* thermal atomic layer deposition of NiSi on the Ni/Si-terminated NiSi(010) surface (axes b < a < c) using Ni(CH2CHCH2)2, followed by SiH4 and then H2, doses: 10 Pa for 2 s then 100 Pa for 10 s then 100 Pa for 10 s, with 5 s purges: a mean-field microkinetic model on rev-vdW-DF2 (worse than guessing on published processes) (remark: this model missed its lab check; growth from the precursor alone may be false; the precursor already loosens a ligand as it lands; the model has no sink for the precursor's carbon, so any that stays limits growth; saturation is unsure, as dense layers rebuild the surface; by-products leave only because the model's crowding weakens their binding; self-limited growth, off the film's composition, with solid SiC favoured) net Ni GPC at 100 °C 1.6 atoms/nm², net Si GPC at 100 °C 3.3 atoms/nm²